Computed values

Compound & Symmetry & Functional & Ratio of absorption cross-section to particle volume for a small sphere suspended in water at wavelengths of 400 to 700 nm [μm²/μm³] & Ratio of absorption cross-section to particle volume for a small sphere suspended in water at wavelengths of 700 to 1350 nm [μm²/μm³] \\
\hline
La2AgAu & P2_1/m & DFT-r2SCAN & 29 & 5.2 \\
HfWAl6 & P4/mmm & DFT-r2SCAN & 7.4 & 2.8 \\